bulk diffusion of Cl in Cu by RPBE+D4 (remark: the same calculation in r2SCAN missed its lab check) -> energy of the substitutional Cl above the most stable state of Cl there 0.00 eV, energy of the pair of substitutional Cl and a vacancy on Cu sites above the most stable state of Cl there 0.91 eV